{"formula": "a-InZnO (In:Zn = 1:5)", "case": "Zn atom (bonded to 4 O at 1.95 to 2.06 Å), pristine, quenched model 6", "xc": "HSE06 on r2SCAN geometries", "remark": "such values missed their lab check; a learned potential made the glass", "C_Q (e²qQ/h) of ⁶⁷Zn [MHz]": 22.2}
{"formula": "a-GaZnO (Ga:Zn = 1:5)", "case": "Zn atom (bonded to 3 O; to 4 O without the defect; 1.79 Å from the defect) at an O vacancy (charge +2; the missing O was bonded to 1 Ga and 2 Zn; nearest metals Zn at 1.8 Å, Zn at 1.8 Å, Ga at 2.9 Å, Zn at 3.1 Å and Zn at 3.5 Å)", "xc": "LAK on r2SCAN geometries", "remark": "such values missed their lab check; a learned potential made the glass", "C_Q (e²qQ/h) of ⁶⁷Zn [MHz]": 58.2}
{"formula": "a-InZnO (In:Zn = 1:3)", "case": "Zn atom (bonded to 4 O; 2.63 Å from the defect) at two interstitial H from a split H2 (charge 0; as one H on metal and a hydroxyl; the metals nearest to either H are Zn at 1.6 Å, Zn at 2.3 Å, Zn at 2.4 Å, Zn at 2.4 Å and Zn at 2.6 Å)", "xc": "LAK on r2SCAN geometries", "remark": "such values missed their lab check; a learned potential made the glass", "C_Q (e²qQ/h) of ⁶⁷Zn [MHz]": -14.4}
{"formula": "amorphous phase of In-Ga-Zn-O with 2:1:3 cation stoichiometry", "case": "Zn atom (bonded to 4 O; 3.66 Å from the defect) at an O vacancy with one H 3.6 Å away (charge -1; as H on metal; the missing O was bonded to 1 In, 2 Ga and 1 Zn; the metals nearest to the vacant site are Ga at 1.3 Å, In at 1.7 Å, Zn at 2.7 Å, Ga at 3.1 Å and Zn at 3.3 Å)", "xc": "HSE06 on r2SCAN geometries", "remark": "such values missed their lab check; a learned potential made the glass; metals trap two of the electrons, and in HSE06 such forms are almost never as stable as charge +1", "C_Q (e²qQ/h) of ⁶⁷Zn [MHz]": 27.1}